Computed values

According to HSE06, tetragonal MgHgS2 in P-4m2, no. 115 has a calculated least direct gap of 2.08 eV and a calculated band gap with spin-orbit coupling of 2.07 eV.
At the r²SCAN level, BaPd2As2 in P4/mmm shows a formation energy of -0.85 eV per atom.
According to r²SCAN, tetragonal ZnBiSb in P4_12_12, no. 92 has a formation energy of 0.00 eV per atom.
According to r2SCAN+rVV10, zinc-blende HgS has a shear modulus of 13 GPa and a Young's modulus of 37 GPa.